## monoclinic ordered Hf0.5Zr0.5O2 [P21], (100) facet, 15.1 Å film
PBE results
remark: doubtful: it includes the strain energy of another functional's geometry
surface energy γ: 1.79 J m⁻²

## Rh2Sn [Pnma], (100) surface, 5.5 Å film
PBEsol results
surface energy γ: 1.55 J m⁻²

## BAlAsSb [P3m1], (11-20) surface, 5.6 Å film
LDA results
remark: doubtful: it includes the strain energy of another functional's geometry
surface energy γ: 0.16 J m⁻²

## alpha-Mg, (10-10) facet, 16.5 Å film
LDA (VWN) results
remark: doubtful: it includes the strain energy of another functional's geometry
surface energy γ: 0.71 J m⁻²
experimental value: Mg (P63/mmc): mean surface energy = 0.79 J/m²

## fcc In, (001) facet, 16.4 Å film
PBEsol results
surface energy γ: 0.50 J m⁻²
experimental value: In (I4/mmm): mean surface energy = 0.674 J/m² (high temperature, near melting point)

## orthorhombic NiCoGe2 [Pmc21], (010) facet, 11.9 Å film
LDA results
remark: doubtful: it includes the strain energy of another functional's geometry
surface energy γ: 2.23 J m⁻²

## rhombohedral AlFeLa2O6 [R-3], (11-20) facet, 5.5 Å film
MACE-MPA-0 (machine-learned potential) results
remark: not the ground state
surface energy γ: 0.86 J m⁻²

## cubic CrSi [P213], (001) facet, 6.8 Å film
PBEsol results
remark: doubtful
surface energy γ: 2.48 J m⁻²

## Tl2VCS [P-6m2], (11-20) surface, 6.9 Å film
SevenNet-l3i5 (machine-learned potential) results
surface energy γ: 0.32 J m⁻²

## monoclinic ZrCdY2O6 [P21/c], (001) facet, 11.5 Å film
MACE-MPA-0 (machine-learned potential) results
surface energy γ: 1.12 J m⁻²

## hexagonal Nb3CN2 [P-6m2], (11-20) facet, 4.5 Å film
MACE-MPA-0 (machine-learned potential) results
surface energy γ: 2.29 J m⁻²

## TiSe [Pnma], (001) surface, 9.3 Å film
PET-OMat-S (machine-learned potential) results
surface energy γ: 0.82 J m⁻²

## tetragonal BeLiAs [P4/nmm], (100) facet, 5.6 Å film
LDA results
remark: doubtful: it includes the strain energy of another functional's geometry
surface energy γ: 0.85 J m⁻²

## rhombohedral ordered W0.25Mo0.75 [R-3m], (0001) facet, 5.4 Å film
MACE-MPA-0 (machine-learned potential) results
surface energy γ: 3.36 J m⁻²

## Ta3WMo2 [Amm2], (010) surface, 6.4 Å film
r2SCAN results
surface energy γ: 3.57 J m⁻²

## hexagonal AgScGe [P-62m], (10-10) facet, 3.9 Å film
PET-OMat-S (machine-learned potential) results
surface energy γ: 1.19 J m⁻²

## rock salt NaF [Fm-3m], (001) facet, 7.0 Å film
rSCAN results
remark: doubtful: it includes the strain energy of another functional's geometry
surface energy γ: 0.38 J m⁻²

## monoclinic WMnO4 [P2/c], (001) facet, 7.5 Å film
SevenNet-0 (machine-learned potential) results
surface energy γ: 0.92 J m⁻²

## TiPt8 [I4/mmm], (001) surface, 5.9 Å film
CHGNet 0.3.0 (machine-learned potential) results
surface energy γ: 1.32 J m⁻²

## orthorhombic NaBF4, (001) facet, 6.9 Å film
SevenNet-l3i5 (machine-learned potential) results
surface energy γ: 0.16 J m⁻²

## FeCrSi2 [P21], (001) surface, 9.0 Å film
PBEsol results
surface energy γ: 3.01 J m⁻²

## monoclinic Pb6S3SeTe2 [C2/m], (100) facet, 6.6 Å film
PET-MAD-S 1.6 (machine-learned potential) results
surface energy γ: 0.48 J m⁻²

## PbCa2F6 [P-3m1], (10-10) surface, 6.8 Å film
PBEsol+D3(BJ) results
remark: doubtful: it includes the strain energy of another functional's geometry
surface energy γ: 0.93 J m⁻²

## AlCu [R-3m], (10-10) surface, 6.4 Å film
PBE results
surface energy γ: 0.97 J m⁻²

## cementite-type Pd3P, (010) facet, 11.1 Å film
PW91 results
remark: doubtful: it includes the strain energy of another functional's geometry
surface energy γ: 1.11 J m⁻²

## hexagonal GeSb2Te4 [R-3m], (10-11) facet, 7.5 Å film
PBE results
surface energy γ: 0.20 J m⁻²

## orthorhombic PdPtGeSi [Pmc21], (010) facet, 18.3 Å film
PBEsol results
surface energy γ: 1.75 J m⁻²

## CoNi6 [C2/m], (100) surface, 5.0 Å film
PBEsol results
surface energy γ: 2.61 J m⁻²

## corundum-type Ti2O3 [R-3c], (0001) facet, 6.9 Å film
CHGNet 0.3.0 (machine-learned potential) results
surface energy γ: 0.76 J m⁻²

## tetragonal ordered Ge0.5Si0.5O2 [P-421m], (100) facet, 4.3 Å film
PBE results
remark: doubtful: it includes the strain energy of another functional's geometry
surface energy γ: 0.84 J m⁻²

## orthorhombic Cd3Se2S [Cmc21], (010) facet, 11.0 Å film
PBEsol results
surface energy γ: 0.33 J m⁻²

## tetragonal ordered MgSn0.5Si0.5N2 [I-4], (100) facet, 7.1 Å film
WC results
remark: doubtful: it includes the strain energy of another functional's geometry
surface energy γ: 2.96 J m⁻²